Simulation summary

r2SCAN+U predicts that Ga1 Mn2 O6 Zn1 (P1) has a pressure derivative of the band gap of -11.6 meV/GPa, a calculated V(dE_g/dV) of 2.28 eV, a calculated change in the smallest direct energy gap per unit volumetric strain of 1.99 eV, a normalized volume derivative of the magnetic moment, (V/M)(dM/dV) of 0.38 and a bulk modulus of 196 GPa.

r2SCAN meta-GGA predicts that HfNbAg2Ge4 (P4mm) has an enthalpy of formation of -0.21 eV per atom.

r2SCAN meta-GGA gives europium-151 Mössbauer spectra of Eu5 Rh2 (C2/c) an average isomer shift relative to EuF3 of -3.9 mm/s.

r2SCAN meta-GGA gives Ca1 Cu2 Mg1 Si2 (P-3m1) a Ca 3d PDOS at EF (states/eV/Ca atom) of 0.38, a Cu 3d PDOS at EF (states/eV/Cu atom) of 0.12 and a Si 3p PDOS at EF (states/eV/Si atom) of 0.53.

r2SCAN meta-GGA gives full-Heusler Ru2ZrSn a shear elastic modulus of 115 GPa, a tensile modulus of 291 GPa, a Poisson's ratio ν of 0.27, a crystal density of 10.3 g/cc, a bulk modulus of 209 GPa and a universal elastic anisotropy (AU) of 0.00.

r2SCAN+rVV10 predicts that C15H16O2S (P-1) has a CBM effective mass of 5.00 m0.

r2SCAN+U+rVV10 shifted to the HSE06 gap predicts that Br6 In2 Mn1 Zn1 (P1) has an optical absorption edge at 1 μm⁻¹ (direct transitions only) of 4.07 eV, a calculated absorption onset relative to the band gap of 0.05 eV, an optical absorption edge at 10 μm⁻¹ (direct transitions only) of 4.20 eV, a direct absorption coefficient at 589 nm of 0.00 per μm and a theoretical maximum power conversion efficiency of a 0.5 μm thick solar cell from direct absorption of 0.0 %.

HSE06 hybrid DFT gives Mo1 Nb3 Se8 (Pm) a calculated minimum direct band gap of 0.57 eV.

r2SCAN+rVV10 shifted to the HSE06 gap gives Sn2Se3S (Pm) a refractive index along the b axis at 589 nm of 3.47, a n (λ = 589 nm, E nearly ⊥ ab) of 3.52 and a 589 nm refractive index along an indicatrix axis inclined at 5° to a of 3.68.

r2SCAN meta-GGA gives Ni1 Zr1 (Pmma) a 4d orbital population per Zr atom (occupied states) of 3.2, a Zr 4d-band center vs. EF (occupied states) of -2.30 eV, a 3d orbital population per Ni atom (occupied states) of 8.8 and a Ni 3d-band center vs. EF (occupied states) of -2.23 eV.

r2SCAN meta-GGA gives Mg1 Rh3 Ti2 (P4/mmm) a Ti 3d PDOS at EF (states/eV/Ti atom) of 0.90 and a Rh 4d PDOS at EF (states/eV/Rh atom) of 0.45.

r2SCAN meta-GGA predicts that Cr1 Hf2 Pd1 (P4/mmm) has a mean net atomic charge of Hf from Bader analysis of 1.14 e, a mean net atomic charge of Cr from Bader analysis of -0.83 e and a mean net atomic charge of Pd from Bader analysis of -1.44 e.

r2SCAN meta-GGA predicts that N2 Si1 Sr1 (Pna2_1) has a mh* along c of 0.82 m0, an a-axis hole effective mass of 2.2 m0 and a m*h,b of 2.9 m0.

r2SCAN+rVV10 shifted to the HSE06 gap gives Al1 Cs1 Te3 (P2_1/c) a calculated absorption onset relative to the band gap of 0.30 eV, an optical absorption edge at 10 μm⁻¹ (direct transitions only) of 2.61 eV, a direct absorption coefficient at 589 nm of 0.00 per μm and a theoretical maximum power conversion efficiency of a 0.5 μm thick solar cell from direct absorption of 13.9 %.

r2SCAN+rVV10 gives C4H11B10ClNO3Re (P1) a mean N Bader volume of 11.7 Å^3, a mean H Bader volume of 10.0 Å^3, a mean Re Bader volume of 13.5 Å^3, a mean B Bader volume of 5.5 Å^3, a mean C Bader volume of 11.2 Å^3 and a mean O Bader volume of 18.0 Å^3.

r2SCAN+rVV10 gives Ag1 Bi1 Fr2 I6 (Fm-3m) an enthalpy of formation of -0.99 eV per atom.

r2SCAN meta-GGA gives V2CoRh3 (Cmmm) a ρλ along the worst axis of 13.5 ×10⁻¹⁶ Ω m² and a spin polarization P of the electric current of 6 %.

r2SCAN+U predicts that Cl1 F6 Pu2 (Immm) has a main component Vzz of the EFG tensor at Cl of 6.71 ×10²¹ V/m², an asymmetry parameter of the electric field gradient at Cl of 0.83, a magnitude of CQ(Cl) of 13.3 MHz and a max. NQR freq. (Cl) of 7.36 MHz.

r2SCAN+U gives CaFe2O4-type NaTi2O4 a bare Drude plasma energy of 1.66 eV, a smallest eigenvalue of the unscreened plasma frequency tensor of 0.19 eV, a ħω of the lowest plasmon of 1.24 eV, a threshold photon energy ħω_ib for interband absorption of 0.93 eV, a spectral width of the transmission window above the plasmon of 0.00 eV and an opaque-surface solar absorptance α_sol of 82 %.

r2SCAN meta-GGA predicts that Y3Mg (P4/mmm) has a real part ε1 of the complex permittivity for 633 nm light of -0.70 and an imaginary dielectric function ε2(633 nm) of 17.

r2SCAN meta-GGA predicts that O12 Rb1 Se2 Ta3 (P-3m1) has a 4p orbital population per Rb atom (occupied states) of 6.0, an occupied Rb 4p band center relative to the valence band maximum of -8.29 eV, a 5d orbital population per Ta atom (occupied states) of 2.3, an occupied Ta 5d band center relative to the valence band maximum of -3.77 eV, a 4p orbital population per Se atom (occupied states) of 2.1 and an occupied Se 4p band center relative to the valence band maximum of -4.73 eV.

r2SCAN meta-GGA predicts that Bi6 Hf1 O16 P2 (C2) has a main component Vzz of the EFG tensor at Hf of -27.4 ×10²¹ V/m², an asymmetry parameter of the electric field gradient at Hf of 0.28, a magnitude of CQ(Hf) of 2233 MHz, a max. NQR freq. (Hf) of 475 MHz, a main component Vzz of the EFG tensor at P of -4.44 ×10²¹ V/m² and an asymmetry parameter of the electric field gradient at P of 0.63.

r2SCAN+rVV10 gives FeSb (iron monoantimonide) (Pmma) a nearest-neighbour Fe–Sb distance of 2.53 Å and a shortest Fe–Fe distance of 2.54 Å.

r2SCAN+rVV10 gives Br3 Ga2 Na1 (I4/mmm) an electron effective mass for density of states calculations of 0.87 m0, a conduction-band effective DOS at 300 K of 2e+19 cm⁻³, an energy separation to the next conduction band of 0.20 eV, a hole effective mass mp* of 0.44 m0, a valence band DOS mass of 1.7 m0 and a Nv at 300 K of 5.7e+19 cm⁻³.